{"formula": "a-Ga-Zn-O (cation ratio Ga:Zn = 5:1)", "case": "O atom (bonded to 3 Ga; 3.39 Å from the defect) at interstitial H (charge +1; as a hydroxyl; nearest metals Ga at 2.4 Å, Zn at 2.5 Å, Ga at 3.0 Å, Ga at 3.1 Å and Ga at 3.2 Å)", "xc": "LAK on r2SCAN geometries", "remark": "such values missed their lab check; a learned potential made the glass", "quadrupole coupling C_Q of ¹⁷O [MHz]": 5.33}
{"formula": "a 3-atom Re cluster on bare NiAl(110)", "case": "lowest form found, unreacted with the surface", "xc": "r2SCAN+rVV10", "remark": "this method missed its lab check", "binding energy per atom against isolated adatoms (positive if bound) [eV]": 1.19, "energy to detach one atom as an isolated adatom [eV]": 2.09, "energy per atom relative to the bulk metal [eV]": 2.67, "binding energy per atom against free atoms (positive if bound) [eV]": 5.29}
{"formula": "GaN", "sg": "P6_3mc", "case": "N recoil, wurtzite, coordinated by 4 Ga, 192-atom supercell at 0 K, recoil away from a neighbor about 3° off their bond axis, 68° from the direction to a bonded neighbor, 107° from the c axis, impact parameter 1.4 Å with the N atom 4.3 Å ahead", "xc": "r2SCAN molecular dynamics", "remark": "not checked against measurements", "energy stored in the relaxed damage (after a recoil of 17.2 eV) [eV]": 8.15}
{"formula": "adsorbed RhCl(CO)2 on RhAl(110) (mixed Al/Rh termination, CH3 precoverage 5.9 nm⁻²)", "case": "lateral cell area: 1.01 nm²", "xc": "RPBE//rev-vdW-DF2", "remark": "the same calculation in rev-vdW-DF2 missed its lab check on clean surfaces; it may split as it lands; an adsorbed state may be short-lived", "change in adsorption energy from the clean surface (positive if weaker) [eV]": 1.17}
{"formula": "homogeneous gas reaction in which TiH2Cl2 and BH3 swap ligands to yield TiH3Cl and BH2Cl", "xc": "ωB97X-D3(BJ)", "Ti-Cl distance (reacting bond in the first reactant) [Å]": 2.16, "Ti-Cl Mayer bond order (reacting bond in the first reactant)": 1.14, "Hirshfeld charge on the Ti in the first reactant [e]": 0.48, "B-H distance (reacting bond in the second reactant) [Å]": 1.20, "B-H Mayer bond order (reacting bond in the second reactant)": 0.98, "Hirshfeld charge on the B in the second reactant [e]": 0.18}
{"formula": "Br-Si(100)(2×1) with one Si-Br bond on each dimer atom", "case": "one impact of a neutral 50 eV Ar atom, incident at 55° from the normal, on a line that passes 1.80 Å from Br 2.1 Å above the top and 1.84 Å from Br 2.1 Å above the top, slab at 0 K, at the moment of the greatest force on the projectile", "xc": "PBEsol on r2SCAN geometries", "remark": "not checked against measurements; one trajectory, not a mean", "potential energy (relative to the slab at rest and the projectile far away) [eV]": 20.68}
{"formula": "trigonal LiNbO3", "case": "interstitial K atom (K_{i})", "xc": "r²SCAN", "remark": "the guest may have taken a host atom's site", "Bader charge of the K atom (defect charge +1) [e]": 0.79}
{"formula": "the reaction Rh(MeCp)(chd)* → Rh(chd)* + (MeCp)* on Rh(111) precovered with 1.3 (MeCp) per nm²", "case": "1.57 nm² cell, chd: 1,3-cyclohexadiene", "xc": "harmonic transition-state theory on optB88-vdW//rev-vdW-DF2", "remark": "the same calculation in rev-vdW-DF2 missed its lab check on clean surfaces' barriers; any barrier to entering the layer is left out; the saddle is mainly another motion than the bond's breaking; may be too fast, as any rise to the separated fragments isn't counted", "log10 of the reaction probability per collision from the gas (300 °C, if the layer doesn't block it)": -0.8}